DFT results

According to DFT-PBEsol, a Zn dopant on a Cu site (Zn_Cu) (next to 5 Al, 2 Cu and 3 Pt) in Pt2Cu3Al4 (P2/m) (1 in every 12 substituted) has an energy of substitution of 0.3 eV.
At the DFT-HSE06 level, a Pb dopant on an Al site (Pb_Al) (next to 11 Al, 2 Cu, 1 Ir and 1 Ru) in RuIrCu2Al8 (C222) (1 in every 24 substituted) shows an energy of substitution of 1.3 eV.
At the DFT-PBEsol level, Al substituting for Cd (next to 1 Se and 3 Te) in Cd3ZnSeTe3 (Pmm2) (1 in 12) (remark: doubtful) shows an energy of substitution of 0.6 eV.
At the DFT-PBEsol level, an Al dopant on a Ge site (Al_Ge) in pyrochlore Lu2Ge2O7 (Fd-3m) (1 in every 8 substituted) shows an energy of substitution of -1.3 eV.
According to DFT-HSE06, an Al dopant on a Cd site (Al_Cd) (site 1 of 3) in MgCd3Hg3S7 (P1) (1 in every 6 substituted) has an energy of substitution of -0.2 eV.
According to r²SCAN+SOC, an As dopant on a Se site (As_Se) (site 2 of 4) in Ta2WSe4Te2 (P3m1) (1 in every 16 substituted) (remark: doubtful: it includes the strain energy of another functional's geometry) has an energy of substitution of 1.6 eV.
At the r²SCAN+rVV10 level, a Co dopant on a Fe site (Co_Fe) in K2FeC4O4 (Fddd) (1 in every 4 substituted) shows an energy of substitution of 1.9 eV.
At the MACE-MPA-0 (machine-learned potential) level, a Co dopant on a Mn site (Co_Mn) in BaMnRhP2 (I-4m2) (1 in every 5 substituted) shows an energy of substitution of 0.1 eV.
At the PET-OMat-S (machine-learned potential) level, a Br dopant on a Cl site (Br_Cl) in Cs2NaFeCl6 (I4/mmm) (1 in every 18 substituted) shows an energy of substitution of 0.5 eV.
At the r²SCAN+rVV10 level, W substituting for Ti in Ti2VAu (P42/mmc) (1 in 16) (remark: doubtful: it includes the strain energy of another functional's geometry) shows an energy of substitution of 0.9 eV.
At the DFT-HSE06 level, a Pd dopant on a Pt site (Pd_Pt) in Pt2NiAl3 (P-4m2) (1 in every 8 substituted) (remark: doubtful: it includes the strain energy of another functional's geometry) shows an energy of substitution of 0.8 eV.
At the SevenNet-0 (machine-learned potential) level, B substituting for Zn (site 2 of 4) in Zn4S3Se (Pmc21) (1 in 16) shows an energy of substitution of 2.3 eV.
At the PET-OMat-S (machine-learned potential) level, Zn substituting for Ga (site 2 of 3) in In3Ga3AlAs7 (Cm) (1 in 9) shows an energy of substitution of 0.3 eV.
According to SevenNet-l3i5 (machine-learned potential), Ag substituting for Mg in Ca4MgIn3 (R-3m) (1 in 4) has an energy of substitution of -0.4 eV.
At the mBEEF level, Ag substituting for Pd in ZrPd2O6 (P-31m) (1 in 6) (remark: doubtful: it includes the strain energy of another functional's geometry) shows an energy of substitution of 3.0 eV.
According to DFT-PBEsol, a Ge dopant on a vanadium site (Ge_V) in scheelite-type LuVO4 (1 in every 4 substituted) has an energy of substitution of 4.5 eV.
At the N12 level, an As dopant on a Se site (As_Se) in HfSeH2 (R3m) (1 in every 16 substituted) (remark: doubtful) shows an energy of substitution of 1.3 eV.
At the DFT-HSE06 level, a Ti dopant on a vanadium site (Ti_V) (next to 4 Al, 1 Mn and 9 V) in V4MnAl (P4/mmm) (1 in every 16 substituted) shows an energy of substitution of -0.3 eV.
At the vdW-DF3-opt1 level, an Al dopant on a Hg site (Al_Hg) (site 2 of 2) in ordered HgSn0.5Si0.5As2 (I-4) (1 in every 8 substituted) (remark: doubtful: it includes the strain energy of another functional's geometry) shows an energy of substitution of -0.5 eV.
At the optB86b-vdW level, a P dopant on a N site (P_N) (next to 6 Ta) in Ta2NbCN2 (P3m1) (1 in every 8 substituted) (remark: doubtful: it includes the strain energy of another functional's geometry) shows an energy of substitution of 2.9 eV.
At the SG4 level, a vanadium dopant on a Ta site in TaO2F (Ima2) (1 in every 8 substituted) shows an energy of substitution of 2.3 eV.
At the DFT-PBEsol level, W substituting for V in V2AlC MAX phase (P63/mmc) (1 in 16) shows an energy of substitution of 0.8 eV.
At the PET-MAD-S 1.6 (machine-learned potential) level, a Bi dopant on a Te site (Bi_Te) (site 1 of 2) in ordered PbS0.4Te0.6 (C2/m) (1 in every 9 substituted) shows an energy of substitution of 1.4 eV.
According to SevenNet-l3i5 (machine-learned potential), an O dopant on a Se site (O_Se) in 2H-NbSe2 (1 in every 16 substituted) (remark: doubtful: it includes the strain energy of another functional's geometry) has an energy of substitution of -1.9 eV.